Calculated properties

crystal; symmetry; method; volume per atom [Å³ per atom]
CaF6HgMg; Imm2; SevenNet-l3i5 (machine-learned potential); 13.2